DFT results

P substituting for Co at the coincidence interface of Si-terminated CoSi2(111) with two sheets of graphene (one solute atom per 1.10 nm², matched at 3:7 surface cells, rotated by 10.9°, graphene strained by 0.1% and 0.1%) was studied in rev-vdW-DF2 (remark: not checked against measurements; an idealized interface, with no sites tried inside the graphene), where its segregation energy from a substitutional site in bulk CoSi2 (negative if bound) (most stable site) equals -1.31 eV.
Lu-doped wurtzite AlN with Lu on 8.33% of cation sites ((0001) film, 0% biaxial strain, Al44Lu4N48 SQS cell, homogeneous polarization switching via the h-BN-like structure) was studied in r2SCAN+rVV10 (remark: this method missed its lab check; real films switch at far lower fields), where its intrinsic coercive field from the path's steepest slope (forward) equals 35.6 MV/cm and its intrinsic coercive field from the path's steepest slope (backward) equals 35.6 MV/cm.
HCl-induced Si–H bond breaking in the silicon model cluster Si(SiH3)3–H in water (3 more waters included explicitly, 1 mol dm⁻³ etchant with its components already associated, proceeds directly with no adduct) was studied in B3LYP-D4/C-PCM (remark: this method missed its lab check), where its Gibbs energy rise at 25 °C (between the two points that set ωB97M-V's barrier) equals 108.1 kJ/mol.
the electron-induced dipolar dissociation of gaseous GaH2(OH2) into H⁻ and GaH(OH2)⁺ was studied in ωB97M-V//ωB97X-D3(BJ) (remark: not checked against measurements), where its thermochemical threshold energy at 0 K equals 8.35 eV.
The reaction [C4H9S]* + HfCp2Me2 → Me* + [C4H9S]Hf(C5H5)2Me (HfCp2Me2 = bis(cyclopentadienyl)dimethylhafnium) at a full inhibitor layer of butanethiol (bound by BuSH + OH* → C4H9S* + H2O; 3.3 per nm²), less one molecule per cell, on amorphous HfO2 surface bearing 6.7 OH groups per nm² (lateral cell area: 1.19 nm²) was studied in ωB97M-V//r2SCAN+rVV10 (remark: not checked against measurements; one patch of a glass that a learned potential made), where its reaction energy (from the separated reactants to the adsorbed products) equals 0.07 eV and its reaction energy (from the separated reactants to the separated products) equals 1.58 eV.
Within rev-vdW-DF2, an adlayer of atomic Si on W(110) (1.14 nm² cell) is found to have a work function (0.9 per nm²) of 5.03 eV, a mean Bader charge per adsorbate (0.9 per nm²) of -0.27 e, a work function (2.6 per nm²) of 5.06 eV, a mean Bader charge per adsorbate (2.6 per nm²) of -0.27 e, a work function (5.3 per nm²) of 5.11 eV and a mean Bader charge per adsorbate (5.3 per nm²) of -0.22 e.
Within r2SCAN+rVV10, one HF molecule in Si22C22O33H66 model of organosilicate glass (SiCOH) with a methyl-to-silicon ratio of 1 (lowest-energy site in one cell, centered 2 Å from the nearest atom of the pristine glass, shortest contact H–O 1.60 Å) (remark: not checked against measurements; the glass is a bond-switching model) is found to have a solution energy (from the free gas, negative if bound) of -0.57 eV and a zero-point correction to the solution energy of 0.08 eV.
Within DFT-LDA, rutile-structured TiO2 with 2 aluminum substituted for titanium and 1 missing oxygen atom per 8 formula units (most stable configuration found, (100)-oriented film, -1% in-plane biaxial strain, P1 symmetry, axes of the ideal rutile cell, monodomain at 0 K and fixed strain) (remark: the same calculation in r2SCAN+rVV10 missed its lab check; r2SCAN+rVV10 missed a lab check of how strain shifts anatase's soft mode; undoped rutile TiO2 comes out much too soft) is found to have a polarization induced by 1 MV/cm (normal to the film, in the softer sense) of 2.99 μC/cm² and an energy density stored at 1 MV/cm (normal to the film, in the softer sense) of 1.53 J/cm³.
Within r2SCAN-D4/SMD//B3LYP-D4, the aqueous cleavage of the Si-O bond of Si(OH)2-O in the ring Si(OH)2O(SiH2O)3 (a cluster model of SiO2) by HF2⁻ (3 further explicit waters, etchant at 1 mol/L, associative path) (remark: this method missed its lab check) is found to have a Gibbs energy of the reactant complex relative to the separated reactants (25 °C) of 4.7 kJ/mol, a Gibbs energy of the first transition state relative to the separated reactants (Si-F forms, 25 °C) of 37.3 kJ/mol, a Gibbs energy of the intermediate relative to the separated reactants (adduct, 25 °C) of 23.8 kJ/mol, a Gibbs energy of the second transition state relative to the separated reactants (Si-O breaks and H transfer, 25 °C) of 32.1 kJ/mol and a Gibbs energy of the product complex relative to the separated reactants (25 °C) of 3.0 kJ/mol.
Within rev-vdW-DF2, NH2 adsorbed on Mo(110), with half a layer of O in threefold hollows (2×1) (coverage 0.89 per nm², intact) (remark: not checked against measurements) is found to have an adsorption energy (negative if bound) of -3.56 eV.
N_O defect near the interface between amorphous Al2O3 and the amorphous InGaZn4O7 beneath it (in the amorphous InGaZn4O7, 6.4 Å away from interface 1) was studied in hybrid DFT (HSE06) (remark: one site in one model; a metastable level; the glass itself may hold the carrier; includes a wider rearrangement of the stack; this method missed its lab check), where its transition level above valence band of amorphous InGaZn4O7 (+1/0) equals 2.05 eV.
An In atom (neighbours O at 2.08, 2.13, 2.31, 2.40 and 2.61 Å; H at 1.81 Å; nearest metal In at 3.22 Å; 1.81 Å from the defect) at an O vacancy holding one H (charge +1; as H on metal; the missing O was bonded to 3 In; nearest metals In at 1.9 Å, In at 2.3 Å, In at 2.4 Å, In at 3.4 Å and In at 4.0 Å) in amorphous In2O3 was studied in HSE06 ΔSCF on r2SCAN geometries (remark: not checked against measurements; a learned potential made the glass; without the cell's charged background, about 0.2 eV higher per unit of positive charge), where its core-level In 3d binding-energy shift (relative to its element's mean in the defect-free film) equals 0.45 eV.